Br1 O1 V1, isolated sheet, in the unit cell of TiOBr
functional: GGA-PBEsol
work function φ: 5.1 eV

PdTa2S4Se2, sheet
functional: GGA-PBEsol
work function φ: 5.6 eV

WMo3SeTe7, sheet, +0.5% biaxial strain in its plane
functional: GGA-PBE
remark: doubtful
work function φ: 3.7 eV

Ta2SiSe2, sheet
functional: GGA-PBEsol
work function φ: 4.8 eV